{"formula": "AuMg4Ba", "sg": "Pmma", "xc": "r²SCAN", "mean atomic volume [Å3/atom]": 27.2}
{"formula": "PuAgCa2O6", "sg": "C2/m", "xc": "r²SCAN", "mean atomic volume [Å3/atom]": 14.5}
{"formula": "ThSr3S7", "sg": "Imm2", "xc": "r2SCAN+rVV10", "6d-projected electron count per Th site in the occupied bands": 2.4, "5f-projected electron count per Th site in the occupied bands": 0.7, "occupied Th 5f band center relative to the valence band maximum [eV]": -1.42, "3p-projected electron count per S site in the occupied bands": 4.8, "occupied S 3p band center relative to the valence band maximum [eV]": -2.18}
{"formula": "Zn2Sr2BaGe2", "sg": "R-3m", "xc": "r2SCAN+rVV10", "mean atomic volume [Å3/atom]": 30.5}
{"formula": "La2Ti2O5Se2", "sg": "C2/m", "xc": "r2SCAN with spin–orbit coupling", "Eg (r2SCAN+SOC) [eV]": 0.81}
{"formula": "Al6Au12Ba", "sg": "R-3m", "xc": "r²SCAN", "mean Bader effective charge QB of Ba [e]": 1.38, "mean Bader effective charge QB of Au [e]": -1.06, "mean Bader effective charge QB of Al [e]": 1.89}
{"formula": "Zn3RuBa", "sg": "Imma", "xc": "r²SCAN", "imaginary part of the interband dielectric function at 3 eV": 7.9, "imaginary part of the interband dielectric function at 5 eV": 6.0}
{"formula": "PrLiO2", "sg": "P2_1/c", "xc": "r²SCAN", "remark": "4f levels left out", "∂Eg/∂p [meV/GPa]": -10.7, "calculated slope of Eg versus the natural logarithm of volume [eV]": 1.16, "calculated volume deformation potential of the minimum direct band gap [eV]": 1.17, "bulk modulus [GPa]": 108}
{"formula": "C13H17BO3", "sg": "P-1", "xc": "r2SCAN+rVV10", "∂Eg/∂p [meV/GPa]": -66.7, "calculated slope of Eg versus the natural logarithm of volume [eV]": 0.56, "calculated volume deformation potential of the minimum direct band gap [eV]": 0.52, "bulk modulus [GPa]": 8.4}
{"formula": "Mn2PO4Cl", "sg": "Pna2_1", "xc": "HSE", "calculated bandgap energy [eV]": 5.15}
{"formula": "potassium tellurite (K2TeO3)", "sg": "P-3", "xc": "r²SCAN", "average electron effective mass [m0]": 1.20}
{"formula": "VTiLi2O4", "sg": "P2/m", "xc": "r2SCAN+U", "average electron effective mass [m0]": 1.60}